First-principles data

Formula  Space group  Case  Method  Remark  Change in unrelaxed cleavage energy per Ni atom with respect to the pristine crystal [eV]  Rigid-block cohesive strength estimated at the separation of maximum traction in r2SCAN [GPa]  Relative change in cohesive strength vs. the pure crystal (estimated at the r2SCAN peak-stress separation) [%]
Ru  P63/mmc  cleavage through a sheet of Ni on Ru sites in the (0001) plane, 3.95 Ni per nm² or 1 per 4 primitive cells of the plane, neutral cell, cut between atomic planes 2.13 Å apart  PBEsol on rescaled r²SCAN geometries  not checked against measurements  -0.64  39.8  -5.4